crystal; symmetry; functional; result
LaFe3(BO3)4; R32; r2SCAN+U; "pressure coefficient of the highest zone-center phonon frequency 5.39 cm⁻¹ per GPa; Gruneisen parameter of the highest-frequency Gamma-point phonon 0.68; pressure coefficient of the highest-frequency Raman mode 5.39 cm⁻¹ per GPa; smallest zone-centre mode Grüneisen parameter γ_i (ω > 50 cm⁻¹) -0.61; bulk modulus K under hydrostatic loading 165 GPa; highest zone-centre vibrational wavenumber excluding the longitudinal-optical (LO) shift 1307 cm^-1"
Ba3Fe2O6; I4/mmm; r2SCAN+U; "pressure coefficient of the highest zone-center phonon frequency 2.57 cm⁻¹ per GPa; Gruneisen parameter of the highest-frequency Gamma-point phonon 0.45; pressure coefficient of the highest-frequency Raman mode 2.57 cm⁻¹ per GPa; smallest zone-centre mode Grüneisen parameter γ_i (ω > 50 cm⁻¹) 0.45; bulk modulus K under hydrostatic loading 105 GPa; highest zone-centre vibrational wavenumber excluding the longitudinal-optical (LO) shift 600 cm^-1"
NbPSe; Immm; r2SCAN meta-GGA; "pressure coefficient of the highest zone-center phonon frequency 11.98 cm⁻¹ per GPa; Gruneisen parameter of the highest-frequency Gamma-point phonon 4.45; pressure coefficient of the highest-frequency Raman mode 11.98 cm⁻¹ per GPa; smallest zone-centre mode Grüneisen parameter γ_i (ω > 50 cm⁻¹) 0.03; bulk modulus K under hydrostatic loading 135 GPa; highest zone-centre vibrational wavenumber excluding the longitudinal-optical (LO) shift 364 cm^-1"
Er2ZnGe3; Fmmm; r2SCAN meta-GGA; "pressure coefficient of the highest zone-center phonon frequency 5.91 cm⁻¹ per GPa; Gruneisen parameter of the highest-frequency Gamma-point phonon 1.32; pressure coefficient of the highest-frequency Raman mode 3.84 cm⁻¹ per GPa; smallest zone-centre mode Grüneisen parameter γ_i (ω > 50 cm⁻¹) -1.08; bulk modulus K under hydrostatic loading 63 GPa; highest zone-centre vibrational wavenumber excluding the longitudinal-optical (LO) shift 281 cm^-1"
Sc2Rh3Ge5; C2/c; r2SCAN meta-GGA; "pressure coefficient of the highest zone-center phonon frequency 4.15 cm⁻¹ per GPa; Gruneisen parameter of the highest-frequency Gamma-point phonon 1.77; pressure coefficient of the highest-frequency Raman mode 4.36 cm⁻¹ per GPa; smallest zone-centre mode Grüneisen parameter γ_i (ω > 50 cm⁻¹) -0.24; bulk modulus K under hydrostatic loading 136 GPa; highest zone-centre vibrational wavenumber excluding the longitudinal-optical (LO) shift 319 cm^-1"
HgBeTe2; I-42d; r2SCAN meta-GGA; "pressure coefficient of the highest zone-center phonon frequency 15.39 cm⁻¹ per GPa; Gruneisen parameter of the highest-frequency Gamma-point phonon 1.69; pressure coefficient of the highest-frequency Raman mode 15.39 cm⁻¹ per GPa; smallest zone-centre mode Grüneisen parameter γ_i (ω > 50 cm⁻¹) 0.86; bulk modulus K under hydrostatic loading 49 GPa; highest zone-centre vibrational wavenumber excluding the longitudinal-optical (LO) shift 445 cm^-1"
Pb15TiO17; I4mm; r2SCAN meta-GGA; "pressure coefficient of the highest zone-center phonon frequency -15.23 cm⁻¹ per GPa; Gruneisen parameter of the highest-frequency Gamma-point phonon -0.33; pressure derivative of the highest Raman-active phonon frequency -15.23 cm⁻¹ per GPa; smallest zone-centre mode Grüneisen parameter γ_i (ω > 50 cm⁻¹) -0.33; bulk modulus K under hydrostatic loading 18 GPa; highest zone-centre vibrational wavenumber excluding the longitudinal-optical (LO) shift 835 cm^-1"
Sc2GeTe4; C2/m; r2SCAN meta-GGA; "pressure coefficient of the highest zone-center phonon frequency 6.13 cm⁻¹ per GPa; Gruneisen parameter of the highest-frequency Gamma-point phonon 0.92; pressure coefficient of the highest-frequency Raman mode 5.66 cm⁻¹ per GPa; smallest zone-centre mode Grüneisen parameter γ_i (ω > 50 cm⁻¹) 0.68; bulk modulus K under hydrostatic loading 36 GPa; highest zone-centre vibrational wavenumber excluding the longitudinal-optical (LO) shift 243 cm^-1"
MoGaGe; Fdd2; r2SCAN meta-GGA; "pressure coefficient of the highest zone-center phonon frequency 2.98 cm⁻¹ per GPa; Gruneisen parameter of the highest-frequency Gamma-point phonon 1.74; pressure coefficient of the highest-frequency Raman mode 2.98 cm⁻¹ per GPa; smallest zone-centre mode Grüneisen parameter γ_i (ω > 50 cm⁻¹) 1.10; bulk modulus K under hydrostatic loading 170 GPa; highest zone-centre vibrational wavenumber excluding the longitudinal-optical (LO) shift 291 cm^-1"